Crystal; Space group; System; Method; Remark; Result
barium aluminum tantalum oxide (Ba2AlTaO6); R-3m, no. 166; substitutional cadmium on the aluminum site (site 1 of 2), 1 in 4; WC; doubtful: it includes the strain energy of another functional's geometry; substitution energy 6.65 eV
Ni2B2ClF9; P1, no. 1; far pair; PBEsol; not the ground state; "net spin moment of the cell 8 μB; largest spin moment on one atom 1.686 μB; interaction energy of the pair (negative for attraction) 0.433 eV"
lithium oxide (Li2O); P42/mnm, no. 136; substitutional phosphorus on the oxygen site, 1 in 8; r²SCAN; -; "net spin moment of the cell 1 μB; largest spin moment on one atom 0.433 μB"
Na5H4F; R-3m, no. 166; neutral hydrogen self-interstitial, 30-atom cell; HSE06; -; "computed widest gap near the Fermi level 3.078 eV; computed gap between filled and empty levels 1.162 eV; net spin moment of the cell 1 μB; largest spin moment on one atom 0.048 μB"
ordered Li2SiSe1.5S1.5; P1, no. 1; -; r²SCAN; -; volume 21.3 Å³ per atom
ordered Ti2ZnAl1.5Ga1.5; Cm, no. 8; -; HSE06; -; "density of states within about 0.4 eV of the Fermi level 0.320 states/eV per atom; energy of mixing from Ti2ZnAl3 and Ti2ZnGa3 in the Cmmm structure -6.430 meV/atom"
Hf2Te3Se5; Pm; -; PBEsol; -; "density of states within about 0.4 eV of the Fermi level 0.222 states/eV per atom; shear modulus (Hill average) 29.21 GPa; Young's modulus (Hill average) 67.09 GPa; highest zone-centre vibration of the computed cell 207.0 cm⁻¹; energy of mixing from HfTe4 and HfSe4 in the P4/mcc structure 0.622 meV/atom; Poisson's ratio (Hill average) 0.148"
barium zinc antimonide (BaZn2Sb2); P-3m1, no. 164; (10-11) surface, 10.5 Å film; HSE06; -; computed band gap 0.80 eV
TaGeSb; -; (100) surface slab, about 7 Å thick (on the ordered crystal's own axes), with V for the outermost Ta; PBEsol+DMFT; -; "largest lasting moment of a d shell in the paramagnet 1.866 μB; largest instantaneous moment of a d shell 2.555 μB"
Mg5Hf3; P4/mmm; (110) surface, 8.8 Å film; HSEsol; doubtful: it includes the strain energy of another functional's geometry; surface energy 1.29 J/m²
calcium palladium arsenide (CaPd6As4); P-6m2, no. 187; substitutional phosphorus on the arsenic site (9-fold site), 1 in 12; vdW-DF3-opt2; -; substitution energy -0.29 eV
intermetallic Ta5VMo4(110) slab; P4/mmm, no. 123; 6.8 Å film; r²SCAN; -; surface energy 2.89 J/m²
Cs2Zn2STe2(110) slab; C2/m, no. 12; 4.1 Å film; HISS+SOC; -; computed band gap 3.54 eV
beryllium copper iodide (BeCu2I4); I-42m, no. 121; (101) surface, 21.0 Å film; SG4; doubtful: it includes the strain energy of another functional's geometry; surface energy 0.08 J/m²
lanthanum platinum germanide (La3Pt4Ge2); C2/m, no. 12; (110) surface, 8.0 Å film; r²SCAN; -; "mean distance to the nearest neighbour 2.618 Å; distance between the film's outermost nuclei 6.986 Å; shortest distance between two atoms 2.401 Å"
niobium tungsten vanadium sulfide (NbWV2S8); P3m1, no. 156; -; HISS; -; largest spin moment on one atom 1.165 μB
ordered ZnS0.75Te0.25; R3m, no. 160; neutral vacant sulfur site (site 5 of 6), 48-atom cell; PBE0; -; "computed widest gap near the Fermi level 1.446 eV; computed gap between filled and empty levels 1.446 eV"
RuIn3; -; (100) film, about 7 Å thick, with Ga for the outermost In; r²SCAN; -; work function 4.09 eV
intermetallic MgAg5; Amm2, no. 38; -; r²SCAN; -; volume 17.4 Å³ per atom
intermetallic WNiIrCo; Ama2, no. 40; -; r²SCAN; doubtful; energy of formation -0.11 eV per atom
intermetallic Ru5Ni3; P3m1, no. 156; -; PBEsol; -; "lattice constant a 2.652 Å; lattice constant c 16.32 Å"
barium titanium tantalum oxide (Ba2TiTaO6); Fm-3m, no. 225; substitutional hafnium on the tantalum site, 1 in 4; HSE06; -; substitution energy -2.24 eV
intermetallic ScTaCo2Bi2(100) slab; Pmn21, no. 31; 8.6 Å film; r²SCAN; -; ionization potential 4.17 eV
barium indium phosphide (BaInP); Pnma, no. 62; substitutional selenium on the phosphorus site, 1 in 8; r²SCAN; -; density of states within about 0.4 eV of the Fermi level 0.256 states/eV per atom